compound  symmetry  system  theory  result
defect chalcopyrite CdIn2Te4  -  +1.6% uniaxial strain along [001]  r2SCAN  hole mass (harmonic mean over directions) 0.258 m_e; energy relative to the unstrained cell 0.669 meV/atom; uniaxial stress, positive in tension 0.376 GPa
cubic antiperovskite AsCa3N  -  -  PBE  hole mass (harmonic mean over directions) 0.197 m_e
cubic BiCs2CuF6  Fm-3m  -  r2SCAN  hole mass (harmonic mean over directions) 1.359 m_e
rhombohedral Al2N5Sc2Y  R3m  at 1.5 GPa  PBE  hole mass (harmonic mean over directions) 0.436 m_e
SSeW  -  two-dimensional crystal, +1% uniaxial strain in its plane, at right angles to a shortest lattice vector  RPBE  hole mass (harmonic mean over directions) 0.422 m_e
layered alpha-AlLiO2  -  +1.5% biaxial strain in the (0001) plane, other dimensions held  r2SCAN+D3(BJ)  hole mass (harmonic mean over directions) 1.764 m_e
Hf2SnSiO8  I-4m2  -  PBEsol+U  hole mass (harmonic mean over directions) 3.106 m_e
PtS6TiZr  -  two-dimensional crystal, on the lattice of HfZrTiS6  PBEsol  hole mass (harmonic mean over directions) 0.461 m_e